Simulation summary

When a (110)-oriented FeSc₂Mg surface [P4/mmm] (6.6 Å thick film) is calculated with HSE06 hybrid DFT, the WF is 3.5 eV.